First-principles data

We ran DFT (r2SCAN) on the (100) surface of Y3S4 (Pm-3m) and found that its surface energy is 0.6 J/m2.
We ran DFT (r2SCAN) on the (010) surface of Cs6TlGaSb4 (Cm) and found that its surface energy is 0.2 J/m2.